DFT results

| Formula | Method | E(triplet) − E(singlet) [kJ/mol] |
|---|---|---|
| gaseous Ru(OH)Cl3 | ωB97M-V//ωB97X-D3(BJ) | 32.1 |